Relaxed structures from a DFT study of the aqueous cleavage of the Si-Si bond of SiF-Si at a corner of a ten-atom cage cut from silicon and capped with H, as on a (111) face (a cluster model of silicon) by HF2⁻ with NH4⁺; 3 further explicit waters, its parts already together

They can include metastable forms and fragments. Learned potentials proposed many of the starting structures.

The reactants' complex (3 F, 26 H, 1 N, 3 O and 10 Si atoms, singlet), relaxed in B3LYP-D4 in a continuum of water:
43
pbc="F F F"
F 2.751 0.553 -1.571
Si 1.961 0.311 -0.128
Si -0.128 1.374 -0.257
Si -1.272 1.012 1.761
Si -1.539 -1.292 2.116
Si 0.564 -2.327 2.235
Si 1.806 -1.389 3.993
Si 2.084 0.913 3.626
Si -0.025 1.94 3.521
Si 3.237 1.253 1.605
Si 1.727 -2.001 0.219
F -2.706 1.744 -3.639
F -0.633 1.166 -4.436
N -3.634 -0.108 -1.808
O 0.121 -1.272 -3.673
O 1.657 2.365 -3.632
O -1.845 -2.225 -2.042
H 0.073 2.832 -0.478
H -0.893 0.821 -1.401
H -2.609 1.67 1.68
H -2.333 -1.887 1.005
H -2.279 -1.52 3.387
H 0.396 -3.792 2.459
H 1.091 -1.604 5.281
H 3.135 -2.054 4.081
H 2.881 1.509 4.737
H 0.133 3.405 3.309
H -0.742 1.732 4.809
H 3.427 2.708 1.356
H 4.575 0.602 1.66
H 0.985 -2.615 -0.914
H 3.075 -2.628 0.297
H -1.726 1.478 -4.013
H -3.65 0.282 -0.86
H -2.968 -0.924 -1.846
H -4.579 -0.418 -2.056
H -3.317 0.624 -2.481
H -0.137 -0.36 -3.955
H 0.983 -1.168 -3.242
H 0.818 1.93 -3.902
H 2.074 1.739 -3.018
H -1.088 -1.891 -2.591
H -1.449 -2.488 -1.197

The products' complex (3 F, 26 H, 1 N, 3 O and 10 Si atoms, singlet), relaxed in B3LYP-D4 in a continuum of water:
43
pbc="F F F"
F 0.911 3.106 0.274
Si 1.025 1.438 -0.101
Si 0.775 0.657 2.103
Si -0.805 -1.09 2.221
Si -1.317 -2.031 0.132
Si -2.182 -0.4 -1.318
Si -4.226 0.294 -0.394
Si -3.996 1.124 1.791
Si -2.842 -0.395 3.161
Si -2.876 3.18 1.765
Si -0.717 1.414 -1.681
F 2.58 1.683 -0.662
F 1.299 -0.333 -0.556
N 4.59 -0.371 -0.976
O 1.424 -1.615 -2.954
O 2.974 -2.24 0.464
O 4.076 -1.329 -3.567
H 2.078 0.074 2.545
H 0.419 1.72 3.084
H -0.268 -2.166 3.108
H -2.394 -3.042 0.355
H -0.162 -2.757 -0.458
H -2.496 -1.043 -2.629
H -5.159 -0.869 -0.36
H -4.855 1.342 -1.248
H -5.356 1.351 2.364
H -3.705 -1.593 3.372
H -2.613 0.228 4.496
H -3.588 4.164 0.907
H -2.772 3.741 3.139
H -1.501 2.681 -1.719
H -0.13 1.226 -3.04
H 1.356 -1.16 -2.087
H 4.503 -0.685 -1.973
H 5.57 -0.193 -0.739
H 4.032 0.487 -0.846
H 4.191 -1.108 -0.357
H 1.167 -2.531 -2.771
H -1.506 3 1.231
H 2.244 -1.644 0.198
H 2.998 -2.185 1.432
H 3.103 -1.454 -3.425
H 4.147 -0.677 -4.281

An intermediate (3 F, 26 H, 1 N, 3 O and 10 Si atoms, singlet), relaxed in B3LYP-D4 in a continuum of water:
43
pbc="F F F"
F 3.03 0.255 -0.795
Si 1.528 -0.292 -0.245
Si -0.373 0.937 -0.892
Si -2.331 -0.362 -0.795
Si -2.402 -1.607 1.191
Si -0.641 -3.156 1.253
Si -0.696 -4.514 -0.657
Si -0.41 -3.132 -2.528
Si -2.34 -1.806 -2.642
Si 1.487 -1.771 -2.212
Si 1.427 -2.038 1.332
F 1.826 0.916 1.155
F 0.497 4.898 0.865
N -1.417 3.484 2.321
O 0.033 1.261 3.166
O 2.366 3.465 0.535
O 2.991 2.806 -2.018
H -0.593 2.181 -0.106
H -0.199 1.362 -2.313
H -3.516 0.546 -0.846
H -2.303 -0.692 2.365
H -3.708 -2.32 1.296
H -0.777 -3.996 2.481
H 0.399 -5.523 -0.567
H -1.985 -5.259 -0.731
H -0.317 -3.976 -3.759
H -2.355 -0.993 -3.891
H -3.568 -2.652 -2.644
H 1.632 -0.989 -3.483
H 2.652 -2.715 -2.221
H 1.665 -1.602 2.739
H 2.487 -3.038 1.009
H -0.919 2.618 2.656
H 0.685 1.087 2.452
H -0.752 4.062 1.765
H -2.213 3.218 1.731
H -1.758 4.024 3.122
H -0.509 0.458 3.213
H 1.321 4.255 0.702
H 2.161 2.553 0.851
H 2.234 2.847 -2.623
H 3.086 1.858 -1.804
H 2.576 3.343 -0.43

An intermediate (3 F, 26 H, 1 N, 3 O and 10 Si atoms, singlet), relaxed in B3LYP-D4 in a continuum of water:
43
pbc="F F F"
F -3.375 -0.885 1.931
Si -2.11 -0.061 1.273
Si -3.028 2.005 0.61
Si -3.169 2.231 -1.727
Si -3.42 0.104 -2.688
Si -1.44 -1.127 -2.437
Si 0.387 0.055 -3.319
Si 0.635 2.108 -2.212
Si -1.315 3.325 -2.666
Si 0.993 1.738 0.1
Si -1.074 -1.612 -0.165
F -1.184 0.141 2.619
F 1.105 -3.551 2.541
N 2.956 -2.821 0.569
O 0.748 -1.569 3.824
O 3.515 -0.138 1.175
O 3.112 -0.358 3.867
H -2.26 3.107 1.243
H -4.413 2.043 1.166
H -4.41 3.018 -1.996
H -3.735 0.247 -4.137
H -4.556 -0.619 -2.047
H -1.591 -2.437 -3.139
H 0.172 0.208 -4.789
H 1.6 -0.798 -3.148
H 1.768 2.817 -2.891
H -1.613 3.524 -4.118
H -1.233 4.686 -2.059
H 0.545 3.114 0.57
H -0.379 1.066 0.262
H -1.639 -2.953 0.156
H 0.377 -1.64 0.142
H 2.538 -2.911 -0.363
H 3.805 -3.394 0.612
H 3.196 -1.815 0.75
H 2.275 -3.148 1.285
H 2.79 0.47 0.831
H 1.614 -1.067 3.864
H 0.107 -0.973 3.393
H 0.93 -2.681 3.094
H 4.346 0.238 0.842
H 3.104 0.523 4.27
H 3.326 -0.208 2.912
